First-principles data

OH/H-terminated Si(100)-(2×1) (one of each per dimer, all OH on the same side of the dimer row), Si atom (in C3H9Si; bonded to 3 C, and to O of the surface) of the adsorbed product of the step O-H* + SiMe3(NMe2) → O-SiMe3* + HNMe2, at a coverage of 0.85/nm² by r2SCAN on r2SCAN+rVV10 geometries (remark: the product may have lower forms) -> ground-state Bader charge of Si 2.91 e, Bader charge of Si with the core hole (hole charge included) 2.24 e, adsorbate Bader electron gain in the core-hole state (overstates charge transfer) 0.22
amorphous SiO2 surface with OH at an areal density of 4.1 nm⁻², Si atom (in C7H20NSi, which has no bond to the surface; bonded to 3 C and N) of reacted SiMe3(NEt2) (turned into C7H20NSi (with H from the slab, with no bond to the surface)), at a coverage of 0.69/nm² by r2SCAN on r2SCAN+rVV10 geometries (remark: one small patch, and a learned potential made the glass; the surface is metastable, as it has a lower form; other products may be lower) -> ground-state Bader charge of Si 2.82 e, Bader charge of Si with the core hole (hole charge included) 1.94 e, adsorbate Bader electron gain in the core-hole state (overstates charge transfer) 0.05
beta-silicon nitride, Pt_Si, charge 0, atom: Si with 4 N at 1.71 to 1.81 Å, 3.5 Å from the defect by DFT (r2SCAN) -> ground-state Bader charge of Si 3.07 e, Δq_Bader(Si) relative to the pristine bulk -0.01 e
4H-silicon carbide, Cl_C, 4H polytype, charge -1, on the C site with 4 Si at 1.88 to 1.90 Å, atom: Si with 3 C at 1.85 Å and 3 Si at 2.48 Å, 2.6 Å from the defect by DFT (r2SCAN) -> ground-state Bader charge of Si 1.87 e, Δq_Bader(Si) relative to the pristine bulk -0.86 e